When a Ga atom (bonded to 4 O; to 5 O without the defect; 3.32 Å from the defect) at interstitial H (charge -1; as a hydroxyl; nearest metals Zn at 2.5 Å, Ga at 2.5 Å, Zn at 2.6 Å, Ga at 2.8 Å and Ga at 3.0 Å) in amorphous GaZnO_x (Ga/Zn = 5/1) is calculated with LAK on r2SCAN geometries (remark: such values missed their lab check; a learned potential made the glass; metals trap two of the electrons), the ⁷¹Ga quadrupole coupling C_Q (eQV_zz/h) is 18.3 MHz.
When a Zn atom (bonded to 4 O at 1.93 to 2.09 Å) (the higher in coupling of 2 such) in amorphous In-Ga-Zn oxide (In:Ga:Zn = 1:1:4) (defect-free, quenched sample 6) is calculated with LAK on r2SCAN geometries (remark: such values missed their lab check; a learned potential made the glass), the nuclear quadrupole coupling constant C_Q of ⁶⁷Zn is 16.5 MHz.
When the sublimation 1/2 In2(C8H18As)2(Et)4(s) → InAsC12H28(g) (C8H18As has SMILES CC(C)(C)[As-]C(C)(C)C) (P2/c phase, molecular solid, 2 formula units in each primitive cell) is calculated with rev-vdW-DF2 (remark: this method missed its lab check on differences between like compounds), the change in zero-point vibrational energy (ZPVE) upon sublimation is -5.4 kJ/mol.
When W on a lattice site (WC) in cubic diamond (carbon) (charge state -1, 1 unpaired electron) is calculated with PBEsol (remark: rough, as its electronic state depends on the k-points; rough, as its distortion may be an artifact of one k-point; the force constants are rough; sensitive to a small gap between the defect's levels), the bond-stretching force constant k between W and its nearest C neighbor is 38.1 eV/Å², the bond-stretching force constant between tungsten and its 2nd closest carbon atom is 36.1 eV/Å² and the W–C bond-stretching force constant k (3rd–4th closest C atoms) is 32.7 eV/Å².
We ran r2SCAN with HSE06 band edges on Ga-site Co (CoGa) in ordered Ga0.75Al0.25P [P-43m, cubic] (ordered phase of the alloy) (remark: this method missed its lab check) and found that its highest stable charge state is 1 e.
We ran r2SCAN ΔSCF on HSE06 geometries on a Zr atom (bonded to 5 O at 1.98 to 2.14 Å; 2.2 Å from the defect's centre; 1.0 Å into the amorphous ZrO2 from the interface) at an O vacancy (charge +2; 0.1 Å into the amorphous Al2O3 from the interface) in a stack of amorphous Al2O3 with an amorphous ZrO2 overlayer (remark: atoms' shifts narrowly missed their lab check; one small model of the interface; includes a wider rearrangement of the stack; atoms move off their sites; the defect has rebonded away from its first site) and found that its ΔBE(Zr 3d) vs. the interior mean of defect-free amorphous ZrO2 is 0.56 eV.
When the product-side complex on the gas-phase ligand-exchange pathway from SiH3N(CH3)2 + BBr3 to SiH2BrN(CH3)2 + BHBr2 (singlet spin state) is calculated with ωB97X-D3(BJ), the r_B–H (bond formed during the reaction) is 1.20 Å and the B-H Mayer bond order (bond formed by the reaction) is 0.98.
We ran r2SCAN on Si substituting for C close to the interface between SiO2 and 4H-SiC(11-20) (4H-SiC region, 3.8 Å from interface no. 1, 4 Si in the site's first coordination shell) (remark: one site in one model; shallow levels aren't counted) and found that its stable charge state in the p-type limit (EF at the top of the 4H-SiC valence band) is 1 e and its stable defect charge in the n-type limit (EF = E_CBM) of 4H-SiC is 0.00 e.
When an In atom (bonded to 6 O at 2.10 to 2.34 Å) in amorphous InZnO_x (In/Zn = 1/1) (quenched, defect-free, sample ID 6) is calculated with LAK on r2SCAN geometries (remark: such values missed their lab check, which had only other elements; a learned potential made the glass), the ¹¹⁵In quadrupole coupling C_Q (eQV_zz/h) is -264 MHz.
We ran r2SCAN-D4//ωB97X-D3(BJ) on an intermediate in the gas-phase ligand-exchange reaction PtHCl(CO)2 + SiH4 → PtH2(CO)2 + SiH3Cl (singlet, containing the reactant's Pt–Cl bond and the product's Pt–H bond but no other reacting bond) (remark: not checked against measurements) and found that its relative enthalpy at 298 K (vs. separated reactants) is -1.0 kJ/mol.
When Ba-doped m-ZrO2 (P21/c), 6.25 cat% Ba, with 3.12% compensating O vacancies (coherent with the (111) plane of the polar phase at +2% biaxial strain, in its own most stable orientation, one SQS supercell (Zr30Ba2O62)) is calculated with r2SCAN (remark: not checked against measurements; the polar phase is strongly distorted), the relative energy with respect to the ferroelectric Pca2_1 film is -3.9 meV per formula unit.
When β-Ga2O3 (C2/m) with substitutional I_O at a concentration of 3.2×10²¹ cm⁻³ (5.56% of O sites) (neutral dopants in periodic images, 3 Ga neighbours, 1 tetrahedral, cell of undoped host at r2SCAN, no SOC) is calculated with LAK on r2SCAN geometries (remark: the same calculation in HSE06 missed its lab check; the mass is rough, as the band is strongly mixed), the electron conductivity effective mass is 0.652 m_e and the unscreened plasma frequency is 2.59 eV.